Computed values

AlZnAu6Mg2 [P-1] / r2SCAN / 5d-projected local density of states at the Fermi level per eV per gold atom: 0.060 / 3d-projected local density of states at the Fermi level per eV per zinc atom: 0.004 / 3p-projected local density of states at the Fermi level per eV per aluminum atom: 0.32